First-principles data

low-density amorphous structure of InGaZnO4 at 5.24 grams per cubic centimetre, O atom (bonded to 2 In and 1 Ga at 1.97 to 2.08 Å), no defects, quench #6 / HSE06 on r2SCAN geometries (remark: such values missed their lab check; a learned potential made the glass) / ¹⁷O quadrupolar coupling constant C_Q 5.10 MHz